Calculated properties

* Pt atom at an interstitial site inside a suspended 2H-WSe2 monolayer: r2SCAN+rVV10+SOC (remark: the same atoms are lower as another defect; such values missed their lab check) (+1/0) thermodynamic transition level above the valence band edge -0.20 eV, donor ionization energy (+1/0) 1.61 eV, vacuum-aligned ε(+1/0) -5.29 eV, acceptor ionization energy (0/−1) 1.32 eV, (0/−1) thermodynamic transition level below the conduction band edge 0.09 eV, vacuum-aligned ε(0/-1) -3.77 eV
* beta-Ga2O3 (C2/m), Nb on Ga's site, in its lowest form at each charge: hybrid DFT (HSE06) (remark: not checked against measurements) (+2/+1) thermodynamic transition level above the valence band edge 3.06 eV, pressure coefficient of the (+2/+1) transition level relative to the valence band maximum 2 meV/GPa, d[E_C − ε(+2/+1)]/dP 44 meV/GPa
* N on Se's site in free-standing monolayer WSSe (Janus 2H): r2SCAN+rVV10 (remark: such values missed their lab check) (+1/0) thermodynamic transition level above the valence band edge -0.16 eV, donor ionization energy (+1/0) 2.01 eV, vacuum-aligned ε(+1/0) -5.82 eV, acceptor ionization energy (0/−1) 0.80 eV, (0/−1) thermodynamic transition level below the conduction band edge 1.05 eV, vacuum-aligned ε(0/-1) -4.86 eV
* 4H-SiC (P63mc), vacancy of C next to a vacancy of Si, on the hexagonal site of C and the quasi-cubic site of Si, net spin 0 μB at charge -2 and 1 μB at charge -3: hybrid DFT (HSE06) (−2/−3) thermodynamic transition level above the valence band edge 3.06 eV, (−2/−3) thermodynamic transition level below the conduction band edge 0.08 eV
* Ir_W defect in a free-standing 2H-WS2 monolayer: r2SCAN+rVV10 (remark: such values missed their lab check) acceptor ionization energy (0/−1) 1.43 eV, (0/−1) thermodynamic transition level below the conduction band edge 0.54 eV, vacuum-aligned ε(0/-1) -4.52 eV
* α-Al2O3 (R-3c), P on Al's site: hybrid DFT (HSE06) (remark: a charge may not be stable; the host's gap may be too narrow) acceptor ionization energy (0/−1) 6.11 eV, (0/−1) thermodynamic transition level below the conduction band edge 2.00 eV, (−1/−2) thermodynamic transition level above the valence band edge 6.14 eV, (−1/−2) thermodynamic transition level below the conduction band edge 1.97 eV
* an adatom of K on free-standing monolayer phosphorene: r2SCAN+rVV10+SOC (remark: depends on the cell's size; a carrier spreads over the cell; such values missed their lab check) (+1/0) thermodynamic transition level above the valence band edge 0.59 eV, donor ionization energy (+1/0) 0.45 eV, vacuum-aligned ε(+1/0) -4.61 eV
* hafnium oxide (No. 29), oxygen divacancy, minimum-energy configuration at every charge state: hybrid DFT (HSE06) (remark: its two charges lie on unlike sites or axes; not checked against measurements) (+1/0) thermodynamic transition level above the valence band edge 3.93 eV, pressure coefficient of the (+1/0) transition level relative to the valence band maximum -9 meV/GPa, d[E_C − ε(+1/0)]/dP 18 meV/GPa
* Al on Mo's site in free-standing monolayer 2H-MoS2: r2SCAN+rVV10+SOC (remark: such values missed their lab check) (+1/0) thermodynamic transition level above the valence band edge -0.16 eV, donor ionization energy (+1/0) 1.89 eV, vacuum-aligned ε(+1/0) -6.28 eV, acceptor ionization energy (0/−1) 1.00 eV, (0/−1) thermodynamic transition level below the conduction band edge 0.73 eV, vacuum-aligned ε(0/-1) -5.13 eV
* anatase titanium dioxide, Cu interstitial: DD-RSH-CAM (remark: a lower state may be missing; less sure for a partly filled d or f shell; this method missed its lab check) (+3/+2) thermodynamic transition level above the valence band edge 0.93 eV, (+3/+2) thermodynamic transition level below the conduction band edge 3.73 eV, (+2/+1) thermodynamic transition level above the valence band edge 4.55 eV, (+2/+1) thermodynamic transition level below the conduction band edge 0.11 eV
* Ti adatom on free-standing monolayer h-BN: dielectric-dependent range-separated hybrid r2SCAN (remark: the electrons may not be bound; such values missed their lab check) acceptor ionization energy (0/−1) 7.30 eV, vacuum-aligned ε(0/-1) -0.55 eV
* Pb2ZrTiO6 (R3m), N on O's site, on the 9b site with 1 Zr + 1 Ti + 1 Pb neighbours at a mean 2.19 Å: r2SCAN with HSE06 band edges (remark: an unsure finite-size correction; the host's gap is unsure; this method missed its lab check) (+5/+4) thermodynamic transition level above the valence band edge 1.03 eV, (+5/+4) thermodynamic transition level below the conduction band edge 2.84 eV
* indium gallium zinc oxide (No. 160), Zn-site Ir: DD-RSH-CAM (remark: spin-orbit coupling matters here, and is left out; less sure for a partly filled d or f shell; the host's gap may be too wide) (+3/+2) thermodynamic transition level above the valence band edge 2.22 eV, (+3/+2) thermodynamic transition level below the conduction band edge 2.24 eV, (+2/+1) thermodynamic transition level above the valence band edge 2.80 eV, (+2/+1) thermodynamic transition level below the conduction band edge 1.66 eV, (+1/0) thermodynamic transition level above the valence band edge 4.24 eV, donor ionization energy (+1/0) 0.22 eV
* beta-Si3N4 (P63/m), interstitial Ir, net spin 0 μB at charge +3 and 1 μB at charge +2: HISS (remark: this method missed its lab check) (+3/+2) thermodynamic transition level above the valence band edge 0.87 eV, (+3/+2) thermodynamic transition level below the conduction band edge 5.76 eV
* aluminum nitride, N-site Ge, N↑ − N↓ equivalent to 2 μB at q = +1 and 1 μB at q = 0: DD-r2SCAN (+1/0) thermodynamic transition level above the valence band edge 2.81 eV, donor ionization energy (+1/0) 3.84 eV
* single oxygen atom adsorbed on a suspended BiOCl monolayer: r2SCAN+rVV10+SOC (remark: the same atoms are lower as another defect; such values missed their lab check) acceptor ionization energy (0/−1) 1.32 eV, (0/−1) thermodynamic transition level below the conduction band edge 1.52 eV, vacuum-aligned ε(0/-1) -6.41 eV, (−1/−2) thermodynamic transition level above the valence band edge 1.82 eV, (−1/−2) thermodynamic transition level below the conduction band edge 1.03 eV, vacuum-aligned ε(-1/-2) -5.92 eV
* A-lanthanum oxide, La-site Ta: DD-RSH-CAM (remark: spin-orbit coupling matters here, and is left out; less sure for a partly filled d or f shell; r2SCAN misplaces the host's 4f levels; the host's gap may be too wide) (+2/0) thermodynamic transition level above the valence band edge 5.02 eV, (+2/0) thermodynamic transition level below the conduction band edge 1.27 eV, (0/−2) thermodynamic transition level above the valence band edge 5.46 eV, (0/−2) thermodynamic transition level below the conduction band edge 0.82 eV
* freestanding 1T-SnS2 monolayer with one Bi adatom: r2SCAN+rVV10+SOC (remark: a shallow level, mostly set by the cell's size; depends on the cell's size; such values missed their lab check) (+1/0) thermodynamic transition level above the valence band edge 1.53 eV, donor ionization energy (+1/0) 0.43 eV, vacuum-aligned ε(+1/0) -5.58 eV
* alpha-quartz silica (No. 154), F interstitial: hybrid DFT (HSE06) (remark: a lower state may be missing; the host's gap may be too narrow; this method missed its lab check) acceptor ionization energy (0/−1) 2.06 eV, (0/−1) thermodynamic transition level below the conduction band edge 5.76 eV
* diamond cubic Si (Fd-3m), Sn on Si's site next to interstitial H, net spin 0 μB at charge +1 and 1 μB at charge 0, in a metastable form at charge +1: DFT (r2SCAN) (remark: one charge is never the lowest (negative U); one charge would lose its carrier to a band; this method missed its lab check) (+1/0) thermodynamic transition level above the valence band edge -0.08 eV, donor ionization energy (+1/0) 0.85 eV
* ordered Hf0.5Zr0.5O2 (No. 65), Zr-site Y: DD-RSH-CAM (remark: a lower state may be missing; this method missed its lab check) acceptor ionization energy (0/−1) 1.31 eV, (0/−1) thermodynamic transition level below the conduction band edge 5.15 eV
* aluminum arsenide, Al-site Ir: hybrid DFT (HSE06) (remark: spin-orbit coupling matters here, and is left out; less sure for a partly filled d or f shell; a charge may not be stable) (+2/+1) thermodynamic transition level above the valence band edge 0.06 eV, (+2/+1) thermodynamic transition level below the conduction band edge 2.03 eV
* Sb_Ge in a puckered GeSe single layer without substrate: r2SCAN+rVV10+SOC (remark: the same atoms are lower as another defect; an unsure charge correction; such values missed their lab check) (−1/−2) thermodynamic transition level above the valence band edge 2.01 eV, (−1/−2) thermodynamic transition level below the conduction band edge -0.44 eV, vacuum-aligned ε(-1/-2) -2.96 eV
* alpha-aluminum fluoride (No. 167), Al-site C: G0W0@r2SCAN + r2SCAN relaxation energies (remark: the host's gap may be too narrow; not converged with the cell's size; not checked against measurements) (+1/0) thermodynamic transition level above the valence band edge 8.30 eV, acceptor ionization energy (0/−1) 7.91 eV
* monoclinic ZrO2 (P21/c), interstitial W: DD-RSH-CAM (remark: a lower state may be missing; spin-orbit coupling matters here, and is left out; less sure for a partly filled d or f shell; this method missed its lab check) (+5/+3) thermodynamic transition level above the valence band edge 2.88 eV, (+5/+3) thermodynamic transition level below the conduction band edge 3.41 eV, (+3/+2) thermodynamic transition level above the valence band edge 3.88 eV, (+3/+2) thermodynamic transition level below the conduction band edge 2.40 eV, (+2/+1) thermodynamic transition level above the valence band edge 4.46 eV, (+2/+1) thermodynamic transition level below the conduction band edge 1.83 eV
* intralayer C interstitial in free-standing monolayer 1T-HfS2: r2SCAN+rVV10 (remark: the same atoms are lower as another defect; one charge is never the lowest in HSE06 (negative U); such values missed their lab check) (+2/+1) thermodynamic transition level above the valence band edge 0.47 eV, (+2/+1) thermodynamic transition level below the conduction band edge 1.16 eV, vacuum-aligned ε(+2/+1) -6.24 eV, (+1/0) thermodynamic transition level above the valence band edge 0.45 eV, donor ionization energy (+1/0) 1.17 eV, vacuum-aligned ε(+1/0) -6.26 eV
* disilicon dinitride oxide (No. 36), Si-site Sr: r2SCAN with HSE06 band edges + a polaron self-interaction correction (remark: the host's gap may be too narrow; the carriers probably lie mostly on the host's atoms) (−1/−2) thermodynamic transition level above the valence band edge 3.52 eV, (−1/−2) thermodynamic transition level below the conduction band edge 3.09 eV
* rutile germanium dioxide (No. 136), Ge-site Ce: r2SCAN with HSE06 band edges + a polaron self-interaction correction (remark: less sure for a partly filled d or f shell; the host's gap may be too narrow; not checked against measurements) (+1/0) thermodynamic transition level above the valence band edge 0.27 eV, donor ionization energy (+1/0) 3.48 eV
* nitrogen substituting for oxygen in amorphous indium gallium zinc oxide (In:Ga:Zn = 2:1:3), O site originally coordinated by Ga (1.89 Å) and two In (2.09 and 2.19 Å): DFT (r2SCAN) (remark: a learned potential made the glass; not checked against measurements, and a related check on crystals missed; one site in one model; may include the glass's own relaxation) (+1/−1) thermodynamic transition level above the valence band edge 0.84 eV
* ordered In0.75Al0.25As (No. 215), H interstitial, ordered alloy: DD-RSH-CAM (remark: a lower state may be missing; spin-orbit coupling matters here, and is left out; this method missed its lab check) (+1/−1) thermodynamic transition level above the valence band edge 0.92 eV, (+1/−1) thermodynamic transition level below the conduction band edge 0.23 eV
* bixbyite indium oxide (No. 206), In-site Mo, Wyckoff 24d, CN = 6 (O), d_avg = 2.19 Å: hybrid DFT (HSE06) (remark: a lower state may be missing; less sure for a partly filled d or f shell; the host's gap may be too narrow) (+3/+2) thermodynamic transition level above the valence band edge 1.61 eV, (+3/+2) thermodynamic transition level below the conduction band edge 0.99 eV, (+2/+1) thermodynamic transition level above the valence band edge 2.27 eV, (+2/+1) thermodynamic transition level below the conduction band edge 0.34 eV
* wurtzite beryllium oxide, O-site Si: hybrid DFT (HSE06) (remark: the host's gap may be too narrow) (+1/0) thermodynamic transition level above the valence band edge 4.84 eV, donor ionization energy (+1/0) 4.72 eV, acceptor ionization energy (0/−1) 5.72 eV, (0/−1) thermodynamic transition level below the conduction band edge 3.84 eV, (−1/−2) thermodynamic transition level above the valence band edge 6.52 eV, (−1/−2) thermodynamic transition level below the conduction band edge 3.05 eV